Calculated properties

We ran HSE06@PBE on neutral antisite Ge on the Si sublattice (site 2 of 2) in GeSi$_{5}$N$_{8}$ (I$\bar{4}$) (28-site supercell) and found that its calculated widest gap near the Fermi level is 5.097 eV and its calculated gap between filled and empty levels is 5.097 eV.
When GeSiO$_{4}$ (P$\bar{4}$2$_{1}$m) is calculated with HSE06@PBE, the calculated smallest direct gap is 4.724 eV.
When the (010) surface of SnGeSb2Te5 (Cm) (12.4 Å film) is calculated with PBE, the calculated smallest direct gap is 0.557 eV.
When Sc$_{6}$AlInN$_{8}$ (P2/m) is calculated with MS2, the calculated band gap is 0.87 eV.
When W substituting for Ti in TiCo2NiSi5 (Imm2) (1 in 4) is calculated with r²SCAN, the density of states within about 0.4 eV of the Fermi level is 0.324 states/eV per atom.
We ran r²SCAN on TiZrS$_{2}$Se$_{2}$ (P$\bar{3}$m1) and found that its density of states within about 0.4 eV of the Fermi level is 0.306 states/eV per atom.
We ran PBEsol on Ru3PtO8 (Cmmm) (remark: doubtful: the average over energy may be far from the value at the Fermi level itself, and can even change the other way) and found that its density of states within about 0.4 eV of the Fermi level is 0.512 states/eV per atom.
We ran PBE on a neutral Sc vacancy defect in ScAlN$_{2}$ (P3m1) (36-site supercell) and found that its mean outward shift of the defect site's first shell of neighbours is 0.042 Å and its largest shift of a host atom is 0.248 Å.